Calculated properties

At the rev-vdW-DF2 level, the MoO₂F₂* + B* → MoO₂F* + BF* step on the (110) surface of Mo (remark: this method missed its lab check; the barrier may be too low, as DFT didn't follow the whole path; a lower minimum lies just before the saddle) shows an energy barrier measured from the isolated adsorbed reactants of 0.41 eV. According to rev-vdW-DF2, the reaction Ru(tmm)(CO)3* + O* → Ru(CH2C(CH)CH2)(CO)3* + OH* on Ru(0001) precovered with 5.0 O per nm² (1.59 nm² cell, tmm: trimethylenemethane) (remark: this method missed its lab check on clean surfaces' barriers) has an energy barrier measured from the isolated adsorbed reactants of 1.40 eV.